Task: estimate the r2SCAN on r2SCAN+rVV10 geometries result for a C atom (in C5H7O2; bonded to 3 H and C; one of 2 alike) of reacted acetylacetone (enol) (split into C5H7O2 (on Hf) and H (on O)) on clean amorphous HfO$_2$ (0.84 nm⁻² coverage) (remark: one small patch, and a learned potential made the glass; other products may be lower).
Answer: Bader charge of C (ground state) 0.02 e, Bader charge of C (with the core hole, counting its charge) -1.10 e, adsorbate's gain of Bader electrons with the core hole (which overstates the charge transfer) 0.12 and range of the initial-state C 1s shifts over the like atoms (highest less lowest) 0.20 eV